1. bare Ru(0001) versus amorphous SiO2 with 4.1 OH per nm², initial uptake of (2,4-dimethylpentadienyl)(ethylcyclopentadienyl)ruthenium after the inhibitor butanal (100 Pa; a layer with a one-molecule gap in each cell wherever it stays), precursor at 10 Pa: transition-state theory on rev-vdW-DF2//r2SCAN+rVV10 (no better than guessing on published processes) (remark: this method missed its lab check on sticking probabilities; first steps on ideal surfaces, not a film's selectivity; one patch of a glass that a learned potential made; the limits are for a further step that takes 1 s or no time; the slab has a lower form; this approach missed its lab check on selectivity; uptake on Ru(0001) may be too high; uptake on SiO2 is rough) lower bound on log10 of the ratio of uptake rates, Ru(0001) to SiO$_2$, at 150 °C -3.7, log10(uptake rate on Ru(0001) / uptake rate on SiO$_2$) at 150 °C, upper limit 5.7